* H at an interstitial site in a-InGaZnO₄, q = +1, hydroxyl with O–Ga = 2.00 Å and O–In = 2.28 Å, next O at 1.86 Å from H: r2SCAN (remark: a learned potential made the glass; this method's wavenumbers just missed their lab check) ω(O-H), harmonic stretch 3389 1/cm, O–H bond length 0.982 Å, Bader net charge on hydrogen 0.60 e